CHCHCHCO on the (211) surface of rhodium was studied in rev-vdW-DF2, where its shortest bond from adsorbate C to surface Rh equals 1.97 Å, its shortest bond from adsorbate O to surface Rh equals 2.15 Å, its C-H bond length within the adsorbate equals 1.10 Å, its longest C-C bond length within the adsorbate equals 1.47 Å and its C-O bond length within the adsorbate equals 1.26 Å.